{"formula": "NaNbSe2", "sg": "P63/mmc", "case": "under biaxial strain of +1.2% in the (0001) plane", "xc": "DFT (LDA)", "electron effective mass [electron masses]": 0.53}
{"formula": "Pb2SnI6", "sg": "P3m1", "xc": "DFT (LDA)", "electron effective mass [electron masses]": 0.32}
{"formula": "Ba3Ti2SnO9", "sg": "Cmmm", "xc": "DFT-PBE", "remark": "doubtful", "electron effective mass [electron masses]": 1.53}
{"formula": "Pb2SSe", "sg": "P4/nmm", "case": "-1.5% biaxial strain in the (001) plane", "xc": "DFT-r2SCAN", "electron effective mass [electron masses]": 0.16}
{"formula": "ordered Sc0.5Al0.5N", "sg": "P4/mmm", "case": "under biaxial strain of +0.8% in the (110) plane", "xc": "DFT-r2SCAN", "electron effective mass [electron masses]": 0.28}
{"formula": "WMoO4", "sg": "Cm", "case": "at 1.5 GPa", "xc": "PBE+D3(BJ)", "remark": "doubtful", "electron effective mass [electron masses]": 0.64}
{"formula": "Ta3SbO10", "sg": "Pm", "xc": "SCAN", "electron effective mass [electron masses]": 0.60}
{"formula": "ordered MoS0.5Se1.5", "sg": "Pmn21", "xc": "rev-vdW-DF2", "remark": "doubtful", "electron effective mass [electron masses]": 0.57}
{"formula": "Bi6Se2Te7", "sg": "C2/m", "xc": "DFT (LDA)", "electron effective mass [electron masses]": 0.11}
{"formula": "Ba3HfTi2O9", "sg": "Cmm2", "xc": "DFT-PBE", "electron effective mass [electron masses]": 0.66}
{"formula": "ordered Ge1.5Si1.5N4", "sg": "C2", "case": "under biaxial strain of -1% in the (010) plane", "xc": "DFT-PBEsol", "electron effective mass [electron masses]": 0.39}
{"formula": "LaNbO4", "sg": "P-4m2", "case": "fixed LuNbO4 cell", "xc": "DFT-PBE", "electron effective mass [electron masses]": 0.80}
{"formula": "Se", "sg": "P3121", "case": "under uniaxial strain of +1.5% in the [0001] direction", "xc": "PBE+D3(BJ)", "electron effective mass [electron masses]": 0.08}
{"formula": "Al4PAs2Sb", "sg": "Cm", "xc": "DFT-PBEsol", "remark": "doubtful", "electron effective mass [electron masses]": 0.31}
{"formula": "MgCd7Se3Te5", "sg": "Cm", "xc": "DFT-PBE", "electron effective mass [electron masses]": 0.07}
{"formula": "MgGeO2", "sg": "P4mm", "xc": "DFT (LDA)", "electron effective mass [electron masses]": 0.68}
{"formula": "ScGdO3", "sg": "P3m1", "xc": "DFT-PBEsol", "remark": "doubtful", "electron effective mass [electron masses]": 2.26}
{"formula": "W3S5Se", "case": "sheet, +2.25% uniaxial strain along a shortest lattice vector", "xc": "DFT-r2SCAN", "electron effective mass [electron masses]": 0.30}
{"formula": "Cd3HgS2Se2", "sg": "Pmm2", "case": "-0.75% biaxial strain in the (100) plane", "xc": "PBE+D3(BJ)", "electron effective mass [electron masses]": 0.05}
{"formula": "AlNbO4", "sg": "Pbcn", "xc": "DFT-r2SCAN", "remark": "doubtful", "electron effective mass [electron masses]": 1.05}
{"formula": "LuNbO4", "sg": "P-4m2", "xc": "mBJ", "remark": "doubtful", "electron effective mass [electron masses]": 0.90}
{"formula": "InAlCO", "sg": "P63mc", "xc": "DFT-PBEsol", "remark": "doubtful: the gap is so narrow that the bands may be inverted", "electron effective mass [electron masses]": 0.20}
{"formula": "AgCuHgI4", "sg": "P222", "xc": "WC", "remark": "doubtful", "electron effective mass [electron masses]": 0.19}
{"formula": "Ta2O5", "sg": "Pmm2", "case": "under uniaxial strain of +1% in the [001] direction", "xc": "DFT-r2SCAN", "electron effective mass [electron masses]": 0.60}
{"formula": "Sn2GeSiO8", "sg": "Pmmm", "case": "under uniaxial strain of -0.8% in the [100] direction", "xc": "DFT-PBE", "electron effective mass [electron masses]": 0.20}
{"formula": "InGa5P3As3", "sg": "Cm", "xc": "DFT (LDA)", "electron effective mass [electron masses]": 0.07}
{"formula": "YLuAl2O6", "sg": "I-42m", "xc": "DFT-r2SCAN", "electron effective mass [electron masses]": 0.72}
{"formula": "Y6ScInN8", "sg": "C2/m", "case": "under uniaxial strain of +3% in the [100] direction", "xc": "DFT-r2SCAN", "electron effective mass [electron masses]": 0.29}
{"formula": "AlTaO4", "sg": "C2/c", "case": "+0.75% biaxial strain in the (001) plane", "xc": "DFT-PBEsol", "remark": "doubtful", "electron effective mass [electron masses]": 2.72}
{"formula": "RbCdBr3", "sg": "P63/mmc", "xc": "DFT-r2SCAN", "electron effective mass [electron masses]": 0.34}
{"formula": "CsKSnCl6", "sg": "F-43m", "xc": "DFT-PBE", "electron effective mass [electron masses]": 0.61}
{"formula": "InB5N6", "sg": "Amm2", "xc": "r2SCAN+rVV10", "remark": "doubtful", "electron effective mass [electron masses]": 1.20}